First-principles data

According to r2SCAN+rVV10, a (011) slab of HfAsSe in Immm has a surface energy of 0.7 J/m².
According to DFT-r2SCAN, a (210) slab of hafnium palladium silicide HfPdSi in Pnma has a surface energy of 1.9 J/m².
At the DFT-r2SCAN level, a (21-30) slab of intermetallic Zr6FeBi2 in P-62m shows a surface energy of 1.3 J/m².
At the DFT-r2SCAN level, a (010) slab of yttrium gallium telluride Y4GaTe3 in Cmmm shows a surface energy of 0.6 J/m².
At the DFT-r2SCAN level, the (10-11) surface of InGeTe2 in R-3m shows a surface energy of 0.2 J/m².
At the r2SCAN+rVV10 level, a (001) slab of sodium cobalt oxide Na4CoO3 in Cc shows a surface energy of 0.7 J/m².
At the DFT-r2SCAN level, a (010) slab of intermetallic Hf2Ti3Ga4 in Cmcm shows a surface energy of 1.9 J/m².
At the DFT-r2SCAN level, the (102) surface of Sc3CuSi2 in Pnma shows a surface energy of 1.5 J/m².
At the DFT-r2SCAN level, a (010) slab of Li2In2SiSe6 in Cc shows a surface energy of 0.4 J/m².
At the DFT-r2SCAN level, a (100) slab of zirconium titanium nitride ZrTi5N4 in C2/m shows a surface energy of 1.7 J/m².
According to r2SCAN+rVV10, a (0001) slab of Sn3Te2Se in P-3m1 has a surface energy of 0.4 J/m².
At the DFT-r2SCAN level, the (100) surface of Sc16Co24Ir7Ag in C2/m shows a surface energy of 2.0 J/m².